Calculated properties

We ran r2SCAN with HSE06 band edges on Mo on Zn's site in MgZn3Se4 [P-43m] (an ordered alloy) (remark: such peaks were too low in GaN) and found that its emission peak energy for radiative electron capture in charge state +2 is 1.28 eV.
We ran ωB97M-V/SMD//B3LYP-D4 with no outer waters on the aqueous conversion of [Ce(C3H6NO2)(H2O)7]²⁺ (capped square antiprismatic, doublet, ligand bound by 1 amine N and 1 carboxyl O) to [Ce(C3H6NO2)(H2O)8]²⁺ (tricapped trigonal prismatic, doublet, ligand bound by 1 carboxyl O) (balanced by liquid water; ligand, in any protonation state: L-alaninate) (remark: not checked against measurements) and found that its ΔG° at 25 °C is 19.9 kJ mol⁻¹.
When an O atom (bonded to C) of intact adsorbed Co(CO)3(NO) on hydroxylated (-111) face of monoclinic-phase HfO2 bearing 2.3 terminal and 2.3 bridging OH groups per square nanometer (surface concentration Γ = 0.76 nm⁻²) is calculated with r2SCAN ΔSCF on r2SCAN+rVV10 geometries (remark: not checked against measurements; a bond of the surface opens), the O 1s core-level shift (CLS) from the line of O bound to C in gas-phase Co(CO)3(NO) is -1.73 eV, the initial-state contribution to the O 1s core-level shift relative to O bonded to C in gas-phase Co(CO)3(NO) is -0.50 eV and the core-hole screening part of the O 1s CLS relative to O bonded to C in an isolated Co(CO)3(NO) molecule is -1.23 eV.
We ran DFT-HSE06 on H interstitial near the GeO2–Ge(110) interface (4.8 Å from interface 2 in a-GeO2, bonded to 1 O for q = +1 and to 1 O for q = -1) (remark: one site in one model; one charge is only metastable; the H stays a proton, with its electrons on the stack's own atoms; its depth differs with its charge; this method missed its lab check; includes rebonding) and found that its offset ΔQ of the potential energy minima in the configuration coordinate diagram, +1/-1 is 15.3 amu^½ Å.
When the reaction O-H* + O-V(NMe2)3* → (O)2V(NMe2)2* + HNMe2 (later ligand exchange; following O-H* + V(NMe2)4 → O-V(NMe2)3* + HNMe2; the grafted V is bonded to one O of the surface) on amorphous SiO2 with 4.1 OH per nm² (1.45 nm² cell) is calculated with rev-vdW-DF2//r2SCAN+rVV10 (remark: r2SCAN+rVV10 missed its lab check on barriers; a higher saddle may lie on the way; one patch of a glass that a learned potential made), the activation energy barrier (Ea) is 0.52 eV, the Ea,rev (from adsorbed products) is 0.48 eV and the max(Ej − Ei) over all states i and later states j of the reaction path, including the desorbed state is 0.67 eV.
When atomic O adsorbed on Mo(321) precovered with 5.4 I per nm² (1.11 nm² cell) is calculated with optB88-vdW//rev-vdW-DF2 (remark: the same calculation in rev-vdW-DF2 missed its lab check on clean surfaces), the formation energy ΔEf with respect to gaseous H2O and H2 is -1.34 eV and the ΔE_ads relative to the clean surface (positive = weaker adsorption) is 0.55 eV.
We ran a mean-field microkinetic model on rev-vdW-DF2 (worse than guessing on published processes) on thermal ALD of Ni2Al3 on Al-terminated Ni2Al3(10-11) using Ni(CH2CHCH2)Cp, AlI3 and H2 dosed in that order (doses: 10 Pa for 2 s then 100 Pa for 10 s then 100 Pa for 10 s, with 5 s purges) (remark: this model missed its lab check; growth from the precursor alone may be false; the model has no sink for the precursor's carbon, so any that stays limits growth; no growth of Ni2Al3, with solid C favoured; that may be false, as this functional puts deposition too far uphill; not yet steady) and found that its net Al loading per cycle at T = 300 °C is 0.020 atoms/nm² and its net Ni loading per cycle at T = 300 °C is 0.024 atoms/nm².
When Ti on Ga's site in zinc-blende GaP [F-43m] (charge 0, spin 1/2, about D2 symmetry, nucleus: P with 3 Ga at 2.35 to 2.37 Å and 1 Ti at 2.42 Å, 2.42 Å from the atom with the most spin, mean of 4 alike) is calculated with DD-PBE0 on HSE06 geometries, the Voronoi atomic spin population ρ is 0.002 electrons.
We ran DFT-r2SCAN on the Fd-3m silicon host with zinc impurities at 3.12% occupancy of the Si site (1.5×10²¹ cm⁻³) (periodic dopants in charge state q = 0, undoped lattice parameters from r2SCAN, w/o SOC) (remark: the same calculation in HSE06 missed its lab check) and found that its calculated doping-induced band gap change between the host-like band edges is -0.277 eV.
When polar orthorhombic (Pca21) ZrO2 with Ga on 6.25% of the cation sites and compensating vacancies on 1.56% of the O sites (uniform switching with polar-spacer interchange, (111) film, ε_biax = 0%, one quasirandom Zr30Ga2O63 cell) is calculated with DFT-PBEsol (remark: the same calculation in r2SCAN+rVV10 missed its lab check; real films switch at far lower fields), the Ec,int from the path's maximum slope, forward direction is 5.7 MV/cm and the intrinsic coercive field for backward switching, from the steepest slope of the energy path is 3.8 MV/cm.
When Ru(CH2CHCHCH2)(CO)3* dissociation into Ru(CH2CHCHCH2)(CO)2* and CO* on H-precovered Ru(0001) (10.1 H/nm²) (slab cell with a surface area of 1.59 nm²) is calculated with optB88-vdW//rev-vdW-DF2 (remark: the same calculation in rev-vdW-DF2 missed its lab check on clean surfaces' barriers; a ligand is bound by another atom than usual; the search may have missed a lower arrangement of the layer), the activation energy (Ea) relative to the adsorbed reactant state is 0.38 eV.
We ran rev-vdW-DF2 on an isolated Pd adatom on H-terminated Ge(100)-(2×1) (one H per dimer atom) (remark: the same calculation in r2SCAN+rVV10 missed its lab check on barriers; the adatom is metastable, as it's lower once it enters or rearranges the surface; it may sink or react before it hops) and found that its hopping barrier along the easiest diffusion direction is 0.510 eV and its surface migration energy by the hopping mechanism, second easiest direction is 0.776 eV.